First-principles data

When KLa2PaO6 in P-3m1, no. 164 (temperature: 300) is calculated with r2SCAN meta-GGA, the four-phonon contribution to the total scattering rate of heat-carrying phonons at 300 K (BTE, r2SCAN) is 8 % and the r2SCAN BTE mean free path Λ50 at 50% thermal conductivity accumulation at 300 K is 15.7 nm. We ran r2SCAN meta-GGA on NbFeAs in F-43m, no. 216 (temperature: 300) and found that its four-phonon contribution to the total scattering rate of heat-carrying phonons at 300 K (BTE, r2SCAN) is 5 % and its r2SCAN BTE mean free path Λ50 at 50% thermal conductivity accumulation at 300 K is 46.4 nm. When LaCoN3 in C2/m, no. 12 (temperature: 300, grain: 50) is calculated with r2SCAN meta-GGA, the four-phonon contribution to the total scattering rate of heat-carrying phonons at 300 K (BTE, r2SCAN) is 20 %, the r2SCAN BTE mean free path Λ50 at 50% thermal conductivity accumulation at 300 K is 24.6 nm and the r2SCAN lattice thermal conductivity for 50 nm grains normalized to the bulk value at 300 K is 64 %. We ran r2SCAN meta-GGA on TlLaSe4 in P4/n, no. 85 (temperature: 300) and found that its four-phonon contribution to the total scattering rate of heat-carrying phonons at 300 K (BTE, r2SCAN) is 16 % and its r2SCAN BTE mean free path Λ50 at 50% thermal conductivity accumulation at 300 K is 6.1 nm. When LuAlCO in P6_3mc, no. 186 (temperature: 300) is calculated with r2SCAN meta-GGA, the four-phonon contribution to the total scattering rate of heat-carrying phonons at 300 K (BTE, r2SCAN) is 4 % and the r2SCAN BTE mean free path Λ50 at 50% thermal conductivity accumulation at 300 K is 106.4 nm. We ran r2SCAN meta-GGA on Ce2N2Te in I4/mmm, no. 139 (temperature: 300) and found that its four-phonon contribution to the total scattering rate of heat-carrying phonons at 300 K (BTE, r2SCAN) is 13 % and its r2SCAN BTE mean free path Λ50 at 50% thermal conductivity accumulation at 300 K is 17.0 nm. We ran r2SCAN meta-GGA on KAuO2 in Pmmm, no. 47 (temperature: 300) and found that its four-phonon contribution to the total scattering rate of heat-carrying phonons at 300 K (BTE, r2SCAN) is 16 % and its r2SCAN BTE mean free path Λ50 at 50% thermal conductivity accumulation at 300 K is 19.4 nm. We ran r2SCAN meta-GGA on gamma-Sr2GeSe4 (temperature: 300) and found that its four-phonon contribution to the total scattering rate of heat-carrying phonons at 300 K (BTE, r2SCAN) is 20 % and its r2SCAN BTE mean free path Λ50 at 50% thermal conductivity accumulation at 300 K is 3.3 nm. We ran r2SCAN+rVV10 on CsI3 in Pnma, no. 62 (temperature: 300) and found that its four-phonon contribution to the total scattering rate of heat-carrying phonons at 300 K (BTE, r2SCAN) is 16 % and its r2SCAN BTE mean free path Λ50 at 50% thermal conductivity accumulation at 300 K is 3.7 nm. We ran r2SCAN meta-GGA on Pb2LuSbO6 in C2/c, no. 15 (temperature: 300) and found that its four-phonon contribution to the total scattering rate of heat-carrying phonons at 300 K (BTE, r2SCAN) is 16 % and its r2SCAN BTE mean free path Λ50 at 50% thermal conductivity accumulation at 300 K is 8.5 nm. We ran r2SCAN meta-GGA on CsRbNaPO4 in P21/m (temperature: 300) and found that its four-phonon contribution to the total scattering rate of heat-carrying phonons at 300 K (BTE, r2SCAN) is 22 % and its r2SCAN BTE mean free path Λ50 at 50% thermal conductivity accumulation at 300 K is 9.7 nm. We ran r2SCAN+rVV10 on BaB2Se4 in Cccm and found that its four-phonon contribution to the total scattering rate of heat-carrying phonons at 300 K (BTE, r2SCAN) is 6 % and its largest eigenvalue of κ_lat (r2SCAN, phonon BTE, T = 300 K) is 7.47 W/(m·K). We ran r2SCAN meta-GGA on CuInSn2P4 in I-4, no. 82 (temperature: 300) and found that its four-phonon contribution to the total scattering rate of heat-carrying phonons at 300 K (BTE, r2SCAN) is 17 % and its r2SCAN BTE mean free path Λ50 at 50% thermal conductivity accumulation at 300 K is 329.0 nm. When RaB2S4 in C2/c (temperature: 300) is calculated with r2SCAN+rVV10, the four-phonon contribution to the total scattering rate of heat-carrying phonons at 300 K (BTE, r2SCAN) is 7 % and the r2SCAN BTE mean free path Λ50 at 50% thermal conductivity accumulation at 300 K is 14.4 nm. We ran r2SCAN meta-GGA on KSrBiO3 in P-3 (temperature: 300) and found that its four-phonon contribution to the total scattering rate of heat-carrying phonons at 300 K (BTE, r2SCAN) is 14 % and its r2SCAN BTE mean free path Λ50 at 50% thermal conductivity accumulation at 300 K is 10.1 nm. When rhombohedral BaTiO3 in R3m (temperature: 300) is calculated with r2SCAN meta-GGA, the four-phonon contribution to the total scattering rate of heat-carrying phonons at 300 K (BTE, r2SCAN) is 6 % and the r2SCAN BTE mean free path Λ50 at 50% thermal conductivity accumulation at 300 K is 30.1 nm. When rutile SnO2 in P42/mnm (temperature: 300) is calculated with r2SCAN meta-GGA, the four-phonon contribution to the total scattering rate of heat-carrying phonons at 300 K (BTE, r2SCAN) is 4 % and the r2SCAN BTE mean free path Λ50 at 50% thermal conductivity accumulation at 300 K is 80.2 nm. We ran r2SCAN meta-GGA on AuBiAs6P8 in Pnma, no. 62 (temperature: 300) and found that its four-phonon contribution to the total scattering rate of heat-carrying phonons at 300 K (BTE, r2SCAN) is 15 % and its r2SCAN BTE mean free path Λ50 at 50% thermal conductivity accumulation at 300 K is 5.6 nm. We ran r2SCAN meta-GGA on La6MoO12 in R-3, no. 148 (temperature: 300) and found that its four-phonon contribution to the total scattering rate of heat-carrying phonons at 300 K (BTE, r2SCAN) is 6 % and its r2SCAN BTE mean free path Λ50 at 50% thermal conductivity accumulation at 300 K is 39.1 nm. When marcasite-type OsP2 (temperature: 300) is calculated with r2SCAN meta-GGA, the four-phonon contribution to the total scattering rate of heat-carrying phonons at 300 K (BTE, r2SCAN) is 1 % and the r2SCAN BTE mean free path Λ50 at 50% thermal conductivity accumulation at 300 K is 172.7 nm. When CsLaS6 in P4/nbm, no. 125 (temperature: 300) is calculated with r2SCAN meta-GGA, the four-phonon contribution to the total scattering rate of heat-carrying phonons at 300 K (BTE, r2SCAN) is 21 % and the r2SCAN BTE mean free path Λ50 at 50% thermal conductivity accumulation at 300 K is 5.5 nm. We ran r2SCAN+rVV10 on La4PoO4Se in P4/mmm, no. 123 (temperature: 300) and found that its four-phonon contribution to the total scattering rate of heat-carrying phonons at 300 K (BTE, r2SCAN) is 11 % and its r2SCAN BTE mean free path Λ50 at 50% thermal conductivity accumulation at 300 K is 14.4 nm.